## CuF₄P (space group Cmmm), pressure: 8 GPa
GGA-PBEsol results
b lattice parameter: 6.357 Å
unit-cell parameter c: 3.368 Å
density ρ: 4.081 g/cm³
mean distance to the closest neighbouring atom: 1.912 Å
mean distance between the phosphorus site and the 6 closest atoms: 2.012 Å

## KLiAu2S2 (space group Amm2), +0.8% biaxial strain in the (001) plane
GGA-PBE results
b lattice parameter: 5.918 Å
unit-cell parameter c: 8.390 Å
density ρ: 5.201 g/cm³
mean distance to the closest neighbouring atom: 2.515 Å
shortest center-to-vertex distance in the K coordination polyhedron: 3.070 Å
d_max from K to its first coordination shell: 3.699 Å

## HfMg₂O₄ (space group Imma)
GGA-PBEsol results
remark: doubtful
b lattice parameter: 6.268 Å
mean distance between the hafnium site and the 6 closest atoms: 2.087 Å

## OSn, ultrathin sheet
GGA-PBEsol results
remark: doubtful
b lattice parameter: 3.770 Å